{"compound": "BaPd3Si2", "space_group": "P6/mmm", "method": "r2SCAN meta-GGA", "reflection dip wavelength λ_dip [nm]": 420, "reflectance at the local minimum of the reflection spectrum [%]": 31}
{"compound": "AgAl3La2", "space_group": "Cm", "method": "r2SCAN meta-GGA", "reflection dip wavelength λ_dip [nm]": 660, "reflectance at the local minimum of the reflection spectrum [%]": 55}
{"compound": "Mg3Pt12Y", "space_group": "P4/mmm", "method": "r2SCAN meta-GGA", "reflection dip wavelength λ_dip [nm]": 650, "reflectance at the local minimum of the reflection spectrum [%]": 55}
{"compound": "Mn2CuAl3", "space_group": "P4/mmm", "method": "r2SCAN meta-GGA", "reflection dip wavelength λ_dip [nm]": 500, "reflectance at the local minimum of the reflection spectrum [%]": 51}
{"compound": "AsGaHf4N2", "space_group": "P-6m2", "method": "r2SCAN meta-GGA", "reflection dip wavelength λ_dip [nm]": 520, "reflectance at the local minimum of the reflection spectrum [%]": 51}
{"compound": "BaCaPdSi3", "space_group": "Fmmm", "method": "r2SCAN meta-GGA", "reflection dip wavelength λ_dip [nm]": 480, "reflectance at the local minimum of the reflection spectrum [%]": 34}
{"compound": "Au7Ca3Si4", "space_group": "C2/m", "method": "r2SCAN meta-GGA", "reflection dip wavelength λ_dip [nm]": 700, "reflectance at the local minimum of the reflection spectrum [%]": 50}
{"compound": "Ga3La3Rh2", "space_group": "P-62m", "method": "r2SCAN meta-GGA", "reflection dip wavelength λ_dip [nm]": 460, "reflectance at the local minimum of the reflection spectrum [%]": 47}
{"compound": "SrSn3", "space_group": "P4mm", "method": "r2SCAN meta-GGA", "reflection dip wavelength λ_dip [nm]": 600, "reflectance at the local minimum of the reflection spectrum [%]": 61}
{"compound": "YAu2Ga", "space_group": "R-3m", "method": "r2SCAN meta-GGA", "reflection dip wavelength λ_dip [nm]": 460, "reflectance at the local minimum of the reflection spectrum [%]": 35}
{"compound": "ordered LiAg2In0.5Ga0.5", "space_group": "P4/mmm", "method": "r2SCAN meta-GGA", "reflection dip wavelength λ_dip [nm]": 460, "reflectance at the local minimum of the reflection spectrum [%]": 29}
{"compound": "ordered Ba0.5Sr0.5MgIn", "space_group": "P-3m1", "method": "r2SCAN meta-GGA", "reflection dip wavelength λ_dip [nm]": 560, "reflectance at the local minimum of the reflection spectrum [%]": 46}
{"compound": "Rh2YZn", "space_group": "P4/mmm", "method": "r2SCAN meta-GGA", "reflection dip wavelength λ_dip [nm]": 600, "reflectance at the local minimum of the reflection spectrum [%]": 48}
{"compound": "IrPdSc2", "space_group": "P4/mmm", "method": "r2SCAN meta-GGA", "reflection dip wavelength λ_dip [nm]": 400, "reflectance at the local minimum of the reflection spectrum [%]": 28}
{"compound": "Ni4Sb3SnSr2", "space_group": "P-4m2", "method": "r2SCAN meta-GGA", "reflection dip wavelength λ_dip [nm]": 470, "reflectance at the local minimum of the reflection spectrum [%]": 31}
{"compound": "Ba5Ga2Al3Ge", "space_group": "P-6m2", "method": "r2SCAN meta-GGA", "reflection dip wavelength λ_dip [nm]": 500, "reflectance at the local minimum of the reflection spectrum [%]": 44}
{"compound": "TiVInC", "space_group": "P-6m2", "method": "r2SCAN meta-GGA", "reflection dip wavelength λ_dip [nm]": 620, "reflectance at the local minimum of the reflection spectrum [%]": 48}
{"compound": "Y3NS2", "space_group": "Immm", "method": "r2SCAN meta-GGA", "reflection dip wavelength λ_dip [nm]": 430, "reflectance at the local minimum of the reflection spectrum [%]": 9}
{"compound": "NPtSr", "space_group": "P42/mmc", "method": "r2SCAN meta-GGA", "reflection dip wavelength λ_dip [nm]": 400, "reflectance at the local minimum of the reflection spectrum [%]": 19}
{"compound": "CaGe2RhZn", "space_group": "I-4m2", "method": "r2SCAN meta-GGA", "reflection dip wavelength λ_dip [nm]": 620, "reflectance at the local minimum of the reflection spectrum [%]": 35}
{"compound": "HfRh6Zr5", "space_group": "C2/m", "method": "r2SCAN meta-GGA", "reflection dip wavelength λ_dip [nm]": 450, "reflectance at the local minimum of the reflection spectrum [%]": 43}
{"compound": "Nb2Ta8Zr", "space_group": "C2/m", "method": "r2SCAN meta-GGA", "reflection dip wavelength λ_dip [nm]": 540, "reflectance at the local minimum of the reflection spectrum [%]": 40}
{"compound": "ScTiCuZn", "space_group": "F-43m", "method": "r2SCAN meta-GGA", "reflection dip wavelength λ_dip [nm]": 500, "reflectance at the local minimum of the reflection spectrum [%]": 29}
{"compound": "AuLaSrZn", "space_group": "P4mm", "method": "r2SCAN meta-GGA", "reflection dip wavelength λ_dip [nm]": 580, "reflectance at the local minimum of the reflection spectrum [%]": 61}